DFT results

tetragonal SrCd₂PtPb (space group #107) (fixed SrMg₂PtPb cell) was studied in MACE-MPA-0 (machine-learned potential) (remark: doubtful: it relaxed to a cell whose proportions differ from the given one's by over 8%; without LO-TO splitting), where its ω_max(Γ) equals 122 cm^-1.
Within DFT-PBEsol, CoPdGe4 (space group R-3m) (-3% biaxial strain in the (0001) plane) (remark: without LO-TO splitting) is found to have an ω_max(Γ) of 248 cm^-1.
tetragonal Mg₂SiTe₄ (space group #121) was studied in PET-MAD-S 1.6+D3(BJ) (machine-learned potential) (remark: without LO-TO splitting), where its ω_max(Γ) equals 365 cm^-1.
cubic SiN₂ (space group #205) (ε = +2% along [111], all other strain components zero) was studied in DFT-PBEsol (remark: without LO-TO splitting), where its ω_max(Γ) equals 1008 cm^-1.
Ca3Ga3Ge2SbO14 (space group P321) (on the lattice of Sr3Ga3Ge2SbO14) was studied in DFT-PBEsol (remark: without LO-TO splitting), where its ω_max(Γ) equals 769 cm^-1.
trigonal SrSnWO₆ (space group #149) was studied in PET-OMat-S (machine-learned potential) (remark: without LO-TO splitting), where its ω_max(Γ) equals 744 cm^-1.
Within DFT-PBEsol, monoclinic K₂S₂O₅ (space group #11) (remark: without LO-TO splitting) is found to have an ω_max(Γ) of 1149 cm^-1.
orthorhombic MgCa₂S₃ (space group #71) was studied in DFT-PBEsol (remark: without LO-TO splitting), where its ω_max(Γ) equals 279 cm^-1.
orthorhombic Pt₂Ni₂CuRu₃ (space group #69) ((001) plane strained biaxially by +2%) was studied in DFT-r2SCAN (remark: without LO-TO splitting), where its ω_max(Γ) equals 252 cm^-1.
trigonal ZrRuBr₆ (space group #157) was studied in vdW-DF2 (remark: without LO-TO splitting), where its ω_max(Γ) equals 232 cm^-1.
Within DFT-PBEsol, Ti6AuTe2 (space group P-62m) (remark: without LO-TO splitting) is found to have an ω_max(Γ) of 292 cm^-1.
Within DFT-HSE06, monoclinic Sc₄AsSb₂Bi (space group #10) (remark: without LO-TO splitting) is found to have an ω_max(Γ) of 271 cm^-1.